Calculated properties

With PBEsol, we obtain for a (10-10)-oriented surface of Ti<sub>2</sub>ZrN<sub>3</sub> (P-3m1) (film thickness 10.6 Å) a γ<sub>surf</sub> of 2.89 J m⁻².
With PET-OMat-S (machine-learned potential), we obtain for the (010) surface of CrTaO4 (Cmmm) (6.6 Å film) a γ<sub>surf</sub> of 0.52 J m⁻².
Calculations on a (11-20)-oriented surface of Ga<sub>3</sub>PAsSb (P3m1) (film thickness 8.1 Å) with PBEsol yield a γ<sub>surf</sub> of 0.58 J m⁻².
Calculations on a (0001)-oriented surface of hexagonal close-packed Lu (film thickness 21.9 Å) with r²SCAN (remark: doubtful: it includes the strain energy of another functional's geometry) yield a γ<sub>surf</sub> of 1.29 J m⁻².
Calculations on the (100) surface of Co2GeSi (P21) (4.5 Å film) with MACE-MPA-0 (machine-learned potential) yield a γ<sub>surf</sub> of 1.39 J m⁻².
With PBEsol, we obtain for a (11-20)-oriented surface of Ge<sub>5</sub>C (P3m1) (film thickness 7.5 Å) a γ<sub>surf</sub> of 0.71 J m⁻².
Calculations on the (11-20) surface plane of Al4BiAs2Sb (R3m, No. 160) (10.7 Å film) with rev-vdW-DF2 (remark: doubtful: it includes the strain energy of another functional's geometry) yield a γ<sub>surf</sub> of 0.62 J m⁻².
Calculations on a (10-10)-oriented surface of Hf<sub>3</sub>Sc (P6<sub>3</sub>/mmc) (film thickness 11.1 Å) with PBEsol (remark: doubtful: it includes the strain energy of another functional's geometry) yield a γ<sub>surf</sub> of 1.78 J m⁻².
With r²SCAN, we obtain for a (110)-oriented surface of V<sub>2</sub>CaO<sub>6</sub> (C2/m) (film thickness 13.8 Å) (remark: doubtful: it includes the strain energy of another functional's geometry) a γ<sub>surf</sub> of 0.58 J m⁻².
Calculations on a (100)-oriented surface of Ga<sub>3</sub>PAs<sub>2</sub> (Pmn2<sub>1</sub>) (film thickness 7.9 Å) with PBEsol+D3(BJ) (remark: doubtful: it includes the strain energy of another functional's geometry) yield a γ<sub>surf</sub> of 1.03 J m⁻².
With LDA, we obtain for a (001)-oriented surface of TiN (film thickness 14.6 Å) a γ<sub>surf</sub> of 1.71 J m⁻².
With MEAM (force field), we obtain for a (110)-oriented surface of NiCoFe<sub>2</sub> (P4/mmm) (film thickness 6.2 Å) a γ<sub>surf</sub> of 2.12 J m⁻².
Calculations on a (11-20)-oriented surface of Cd<sub>2</sub>AuAgSb<sub>2</sub> (R3m) (film thickness 7.1 Å) with PBE yield a γ<sub>surf</sub> of 0.47 J m⁻².
Experiment gives Fe (Im-3m) a mean surface energy of 2.1 J/m² (generally measured just below the melting point). Calculations on a (001)-oriented surface of ferrite (Fe) (film thickness 7.1 Å) with LDA (remark: doubtful: it includes the strain energy of another functional's geometry) yield a γ<sub>surf</sub> of 3.37 J m⁻².
With MACE-MPA-0 (machine-learned potential), we obtain for a (110)-oriented surface of Pd<sub>3</sub>Fe (Pmmm) (film thickness 4.5 Å) a γ<sub>surf</sub> of 1.38 J m⁻².
Calculations on a (010)-oriented surface of Au<sub>2</sub>O<sub>3</sub> (Fdd2) (film thickness 6.4 Å) with r²SCAN yield a γ<sub>surf</sub> of 1.40 J m⁻².
With PET-OMat-S (machine-learned potential), we obtain for a (10-11)-oriented surface of Ag<sub>2</sub>Th (P6/mmm) (film thickness 10.3 Å) a γ<sub>surf</sub> of 0.93 J m⁻².
Calculations on a (100)-oriented surface of beta-Ga<sub>2</sub>O<sub>3</sub> (C2/m) (film thickness 11.9 Å) with LDA (remark: doubtful: it includes the strain energy of another functional's geometry) yield a γ<sub>surf</sub> of 0.88 J m⁻².
With EAM (force field), we obtain for the (010) surface of NiCu5 (C2/m) (5.4 Å film) a γ<sub>surf</sub> of 1.59 J m⁻².
Calculations on a (10-10)-oriented surface of Zr<sub>3</sub>C<sub>2</sub>N (P6<sub>3</sub>22) (film thickness 9.7 Å) with LDA (remark: doubtful: it includes the strain energy of another functional's geometry) yield a γ<sub>surf</sub> of 3.12 J m⁻².
With r²SCAN, we obtain for the (010) surface of α-V2O5 (Pmmn) (17.3 Å film) (remark: doubtful: it includes the strain energy of another functional's geometry) a γ<sub>surf</sub> of 0.74 J m⁻².
With MACE-MPA-0 (machine-learned potential), we obtain for the (001) surface of rock-salt LuBi (Fm-3m) (9.3 Å film) a γ<sub>surf</sub> of 0.46 J m⁻².
Calculations on a (11-20)-oriented surface of ferroelectric NbLiO<sub>3</sub> (film thickness 10.3 Å) with PBE (remark: doubtful: it includes the strain energy of another functional's geometry) yield a γ<sub>surf</sub> of 0.93 J m⁻².
With PBE+D3, we obtain for a (110)-oriented surface of InSb (film thickness 7.0 Å) (remark: doubtful: it includes the strain energy of another functional's geometry) a γ<sub>surf</sub> of 0.52 J m⁻².
With PBE, we obtain for a (11-20)-oriented surface of AuYGe (P6<sub>3</sub>mc) (film thickness 4.5 Å) a γ<sub>surf</sub> of 1.13 J m⁻².
Calculations on a (100)-oriented surface of AgLaOS (P4/nmm) (film thickness 8.1 Å) with PBEsol yield a γ<sub>surf</sub> of 0.93 J m⁻².
With PBE+U, we obtain for a (11-20)-oriented surface of ZnMg<sub>2</sub>O<sub>3</sub> (P-3m1) (film thickness 9.0 Å) (remark: doubtful: it includes the strain energy of another functional's geometry) a γ<sub>surf</sub> of 1.94 J m⁻².
With PET-MAD-S 1.6 (machine-learned potential), we obtain for a (010)-oriented surface of ordered NbAs<sub>0.5</sub>P<sub>0.5</sub> (Imm2) (film thickness 8.5 Å) a γ<sub>surf</sub> of 2.56 J m⁻².
Calculations on a (110)-oriented surface of Cr<sub>2</sub>NaS<sub>4</sub> (P2/m) (film thickness 11.9 Å) with PET-OMat-S (machine-learned potential) yield a γ<sub>surf</sub> of 0.36 J m⁻².
With PBEsol, we obtain for the (110) surface of L10 CoPt (P4/mmm) (5.6 Å film) a γ<sub>surf</sub> of 2.63 J m⁻².
Calculations on a (100)-oriented surface of WTa<sub>2</sub> (Fmmm) (film thickness 8.1 Å) with PBE (remark: doubtful: it includes the strain energy of another functional's geometry) yield a γ<sub>surf</sub> of 3.07 J m⁻².
Calculations on a (101)-oriented surface of TlSe-type InTlTe<sub>2</sub> (I4/mcm) (film thickness 5.4 Å) with PW91 (remark: doubtful: it includes the strain energy of another functional's geometry) yield a γ<sub>surf</sub> of 0.21 J m⁻².